DFT results

When a cubic Ag$_{2}$O(100)/tetragonal CdZnTe$_{2}$(100) [zincblende (110)] heterostructure is calculated with r²SCAN+rVV10 with HSE06 band edges, the valence band offset ΔE$_{v}$ (positive if lower in CdZnTe$_{2}$) is -0.722 eV and the conduction band offset ΔE$_{c}$ (positive if lower in CdZnTe$_{2}$) is -1.22 eV.
We ran r²SCAN+rVV10 on Im-3m Na(100) on Pm-3m TiTc(100) and found that its work per unit area to separate the interface into two free surfaces is 1.52 J m⁻², its shortest interatomic distance across the interface is 3.01 Å and its CPD is -1.54 eV.
When a hexagonal LaBr$_{3}$(11$\bar{2}$0)/orthorhombic Te$_{2}$SO$_{7}$(010) junction is calculated with r²SCAN+rVV10, the work per unit area to separate the interface into two free surfaces is 0.0981 J m⁻², the shortest interatomic distance across the interface is 2.51 Å and the interface dipole potential is 0.306 eV.
We ran r²SCAN+rVV10 on a hexagonal Pt$_{2}$Ge(10$\bar{1}$0)/hexagonal Ru(0001) junction and found that its work per unit area to separate the interface into two free surfaces is 3.93 J m⁻², its shortest interatomic distance across the interface is 2.44 Å and its CPD is -0.0162 eV.